DFT results

Calculations on Ir6NiRu (space group Cmmm) (+2.4% biaxial strain in the (001) plane) with GGA-PBEsol yield a strain energy of 34.45 meV atom⁻¹ and a mean in-plane stress σ∥ (positive = tensile) of 16.35 GPa.
With GGA-PBEsol, we obtain for ordered NiSi0.25Ge0.75 (space group Pm, monoclinic) (+3% (010) biaxial strain, out-of-plane dimension fixed) (remark: doubtful) a strain energy of 22.83 meV atom⁻¹.
Calculations on BiNiO3 (space group R3c) (+1% uniaxial strain along [0001]) with GGA-PBEsol yield a strain energy of 0.355 meV atom⁻¹ and a tension-positive uniaxial stress of 1.233 GPa.
With SevenNet-l3i5 (machine-learned potential), we obtain for Na4GaCl5 (space group C2/m) (-1% biaxial strain in the (001) plane) a strain energy of 0.677 meV atom⁻¹ and a mean in-plane stress σ∥ (positive = tensile) of -0.451 GPa.
Calculations on TiGeSe (space group P4/nmm, tetragonal) (+0.5% strain applied along the [100] axis) with r²SCAN yield a strain energy of 0.220 meV atom⁻¹ and a tension-positive uniaxial stress of 0.938 GPa.
With N12, we obtain for Al7PSb6 (space group I-4m2, tetragonal) (+1.5% strain applied along the [100] axis) a strain energy of 1.631 meV atom⁻¹ and a tension-positive uniaxial stress of 1.292 GPa.
With SevenNet-l3i5+D3(BJ) (machine-learned potential), we obtain for ordered GaTe0.5Se0.25S0.25 (space group Pm, monoclinic) (+2% strain applied along the [010] axis) a strain energy of -1.499 meV atom⁻¹ and a tension-positive uniaxial stress of 0.888 GPa.
Calculations on Ti2In2O7 (space group C2/m, monoclinic) ((001) biaxial strain, ε = -1%) with vdW-DF yield a strain energy of 1.568 meV atom⁻¹ and a mean in-plane stress σ∥ (positive = tensile) of -1.734 GPa.
With r²SCAN, we obtain for A15 IrV3 (space group Pm-3n, cubic) ((110) biaxial strain, ε = -2.4%) a strain energy of 23.66 meV atom⁻¹ and a mean in-plane stress σ∥ (positive = tensile) of -11.86 GPa.
With SevenNet-0 (machine-learned potential), we obtain for VHf2ScC4 (space group P2/m, monoclinic) ((010) biaxial strain, ε = -1.5%) a strain energy of 6.819 meV atom⁻¹ and a mean in-plane stress σ∥ (positive = tensile) of -6.293 GPa.
Calculations on WIn6O12 (space group R-3, rhombohedral) ((10-10) biaxial strain, ε = +2.4%) with GGA-PBEsol yield a strain energy of 9.533 meV atom⁻¹ and a mean in-plane stress σ∥ (positive = tensile) of 5.058 GPa.
Calculations on SnInAu8Pd2 (space group P-1, triclinic) ((001) biaxial strain, ε = -2.25%) with r²SCAN (remark: doubtful) yield a strain energy of 5.927 meV atom⁻¹.
Calculations on SnPtU (space group P-62m, hexagonal) (+1% strain applied along the [1-100] axis) with PET-OMat-S (machine-learned potential) yield a strain energy of 0.507 meV atom⁻¹ and a tension-positive uniaxial stress of 0.740 GPa.
Calculations on Zr3Ba4S10 (space group I4/mmm, tetragonal) (-3% strain applied along the [110] axis) with r²SCAN+SOC yield a strain energy of 6.874 meV atom⁻¹ and a tension-positive uniaxial stress of -2.791 GPa.
Calculations on ordered MgGeP1.5As0.5 (space group Pm, monoclinic) (-2% strain applied along the [001] axis) with r²SCAN yield a strain energy of 2.252 meV atom⁻¹ and a tension-positive uniaxial stress of -1.544 GPa.
With HSE, we obtain for YGaSnSi (space group P4/mmm) (+1% biaxial strain in the (110) plane) a strain energy of 2.182 meV atom⁻¹ and a mean in-plane stress σ∥ (positive = tensile) of 1.632 GPa.
With MACE-MPA-0 (machine-learned potential), we obtain for MnNaCs2H6 (space group P-3m1, trigonal) ((0001) biaxial strain, ε = -3%) a strain energy of 5.435 meV atom⁻¹ and a mean in-plane stress σ∥ (positive = tensile) of -1.481 GPa.
Calculations on ordered Cd0.875Hg0.125S0.875Se0.125 (space group R3m, rhombohedral) (-1% strain applied along the [0001] axis) with GGA-PBEsol yield a strain energy of 0.607 meV atom⁻¹ and a tension-positive uniaxial stress of -0.660 GPa.
With r²SCAN, we obtain for ordered Cd0.4Hg0.4Zn0.2Se (space group I-4m2, tetragonal) (-1% strain applied along the [001] axis) a strain energy of 0.256 meV atom⁻¹ and a tension-positive uniaxial stress of -0.264 GPa.
With r²SCAN, we obtain for NiPdGe2 (space group P2_1/m, monoclinic) (-3.6% strain applied along the [001] axis) (remark: doubtful) a strain energy of 7.406 meV atom⁻¹.
With PET-OMat-S (machine-learned potential), we obtain for CuCo2Ca2O5 (space group Amm2, orthorhombic) ((001) biaxial strain, ε = -1%) a strain energy of 0.981 meV atom⁻¹ and a mean in-plane stress σ∥ (positive = tensile) of -1.313 GPa.
Calculations on MoTa7 (space group R-3m, rhombohedral) (+3.6% strain applied along the [1-100] axis) with PET-OMat-S (machine-learned potential) yield a strain energy of 7.354 meV atom⁻¹ and a tension-positive uniaxial stress of 3.856 GPa.
With rVV10, we obtain for C6Cl6 (space group P2_1/c, monoclinic) ((100) biaxial strain, ε = +1%) a strain energy of 0.210 meV atom⁻¹ and a mean in-plane stress σ∥ (positive = tensile) of 0.193 GPa.
With MACE-MPA-0 (machine-learned potential), we obtain for CuGa2PS2 (space group I-4m2) (+4.5% uniaxial strain along [001], other dimensions held) a strain energy of 10.59 meV atom⁻¹ and a tension-positive uniaxial stress of 3.713 GPa.
Calculations on Ca2H3Br (space group P-3m1, trigonal) (-0.8% strain applied along the [0001] axis) with PET-OMat-S (machine-learned potential) yield a strain energy of 0.280 meV atom⁻¹ and a tension-positive uniaxial stress of -0.695 GPa.
Calculations on AlNbO4 (space group P21212) (-0.5% biaxial strain in the (100) plane) with GGA-PBEsol yield a strain energy of 0.619 meV atom⁻¹ and a mean in-plane stress σ∥ (positive = tensile) of -1.724 GPa.
Calculations on Cd3Hg2S3Te2 (space group I-4m2) (+2.4% uniaxial strain along [001], other dimensions held) with SevenNet-0 (machine-learned potential) yield a strain energy of 2.934 meV atom⁻¹ and a tension-positive uniaxial stress of 1.283 GPa.
With PET-OMat-S (machine-learned potential), we obtain for ordered W0.5Mo0.5 (space group Cmm2, orthorhombic) ((001) biaxial strain, ε = +3%) a strain energy of 38.19 meV atom⁻¹ and a mean in-plane stress σ∥ (positive = tensile) of 12.08 GPa.
Calculations on Sc2SeTe2 (space group R-3m) (+0.8% biaxial strain in the (0001) plane) with r²SCAN+rVV10 yield a strain energy of 1.108 meV atom⁻¹ and a mean in-plane stress σ∥ (positive = tensile) of 0.798 GPa.
Calculations on Ag2ScO4 (space group I4_1/a, tetragonal) (+0.75% strain applied along the [001] axis) with GGA-PBEsol yield a strain energy of 0.359 meV atom⁻¹ and a tension-positive uniaxial stress of 1.454 GPa.
Calculations on Zr2SnS6 (space group P-3m1) (-3.6% biaxial strain in the (0001) plane) with PET-MAD-S 1.6+D3(BJ) (machine-learned potential) yield a strain energy of 30.85 meV atom⁻¹ and a mean in-plane stress σ∥ (positive = tensile) of -6.256 GPa.
Calculations on Bi4SSeTe4 (space group R3m) (-2% uniaxial strain along [11-20]) with GFN1-xTB (tight binding) yield a strain energy of 0.806 meV atom⁻¹ and a tension-positive uniaxial stress of -0.599 GPa.